A nitrogen–boron defect pair (N_O–B_Si) in low quartz (silica) (charge 0, spin 1, about C1 symmetry, nucleus: O with 2 Si at 1.59 to 1.62 Å, 2.73 Å from the atom with the most spin) was studied in PBEsol on HSE06 geometries (remark: the ground state is unsure; HSE06, which gave the structure, may spread the hole too far), where its Fermi contact hyperfine coupling a_iso of ¹⁷O equals 0.02 MHz, its ¹⁷O dipolar hyperfine coupling T (A∥ = a_iso + 2T) equals -2.93 MHz, its ¹⁷O NQCC equals -5.06 MHz and its site spin magnetisation (Voronoi-cell integration) equals 0.039 electrons.
Within r2SCAN on HSE06 geometries, a nitrogen–fluorine defect pair (N_O–F_O) in m-hafnium oxide (charge +1, spin 1/2, on the O site with 3 Hf at a mean 2.08 Å and the O site with 3 Hf at a mean 2.08 Å, about C1 symmetry, nucleus: O with 3 Hf at 2.03 to 2.15 Å, 2.72 Å from the atom with the most spin) (remark: this charge is never the stable one; in a test radical the isotropic part was over 25% off the all-electron value) is found to have a Fermi contact hyperfine coupling a_iso of ¹⁷O of -18.3 MHz and a ¹⁷O dipolar hyperfine coupling T (A∥ = a_iso + 2T) of -8.32 MHz.